First-principles data

LAK gives V_Sc⁰ in Sc2LaNO2 (space group P-3m1, trigonal) (simulation box of 24 atoms) a DOS within ~0.4 eV of EF of 0.189 states/eV per atom.
HSE06 gives V_Se⁰ (site 2 of 2) in WNb2Se2Te4 (space group P3m1, trigonal) (simulation box of 36 atoms) a DOS within ~0.4 eV of EF of 0.511 states/eV per atom.